First-principles data

SCAN run on HMgOF [Pmn21] finished: effective mass of electrons = 0.47 m₀
PBEsol+D3(BJ) run on BiSb3Se4Te2 [Cm] finished: effective mass of electrons = 0.13 m₀
LDA run on RbTlIn2I2Cl2 [P2/m] (remark: doubtful) finished: effective mass of electrons = 0.42 m₀
PBEsol run on Al4SnSiSe2 [I-4] (remark: doubtful) finished: effective mass of electrons = 0.34 m₀